Computed values

ordered TiTa₀.₅Nb₀.₅Co₆ (No. 123) (under uniaxial strain of -1.6% in the [100] direction) was studied in GGA-PBEsol, where its density of states within about 0.4 eV of the Fermi level equals 1.244 states/eV per atom, its energy relative to the unstrained cell equals 2.141 meV/atom and its uniaxial stress, positive in tension equals -3.648 GPa.
Tl₂BiO₅ (No. 15) (under uniaxial strain of -1.5% in the [100] direction) was studied in r²SCAN, where its density of states within about 0.4 eV of the Fermi level equals 0.192 states/eV per atom, its energy relative to the unstrained cell equals 0.527 meV/atom and its uniaxial stress, positive in tension equals -0.634 GPa.